P on Si's site near the interface of SiO2 on Si(001) (model 3), 0.3 Å into the Si from interface 1 by r²SCAN (remark: one site in one model; the same calculation in HSE06 missed its lab check) → thermodynamic transition level ε(+1/0) relative to the Si valence band maximum 0.75 eV
near-interface V_O–N complex for La-doped HfO2/SiO2 on Si(001), 0.2 Å into the amorphous HfO2 from interface 2, the first interface of SiO2 with HfO2 by TASK (remark: one site in one model; one charge is only metastable; the same calculation in HSE06 missed its lab check) → thermodynamic transition level ε(+1/0) relative to the Si valence band maximum -1.99 eV, thermodynamic transition level ε(0/-1) relative to the Si valence band maximum -0.75 eV
O vacancy with added H near the Si4O5N2/Si(001) interface, 4.7 Å into the amorphous Si4O5N2 from interface 1 by TASK (remark: one site in one model; one charge is only metastable; the passivant doesn't stay bonded at the defect; the defect moves or rebonds away from this site; its rebonding leaves an atom further out short of a bond; its depth differs with its charge; the same calculation in HSE06 missed its lab check) → thermodynamic transition level ε(+3/+2) relative to the Si valence band maximum -1.17 eV, thermodynamic transition level ε(+3/+1) relative to the Si valence band maximum -1.52 eV, thermodynamic transition level ε(+2/+1) relative to the Si valence band maximum -1.87 eV
In on Si's site with added H near the interface of HfO2 on Si(001), 3.0 Å into the Si from interface 1, the upper (001) face of Si against HfO2 by r²SCAN (remark: one site in one model; one charge is only metastable; its depth differs with its charge; the same calculation in HSE06 missed its lab check) → thermodynamic transition level ε(+1/0) relative to the Si valence band maximum -1.04 eV